First-principles data

* [VOCl2(OH)(H2O)]− in water, distorted trigonal bipyramidal, doublet: ωB97M-V/SMD//B3LYP-D4 with no outer waters minimum V–Cl Wiberg bond order 0.53, largest Wiberg index of any bond between vanadium and chlorine 0.54, V–O(oxo) Wiberg bond order 1.95, Wiberg index W_V–OH 0.68, V–OH₂ bond order (Wiberg) 0.27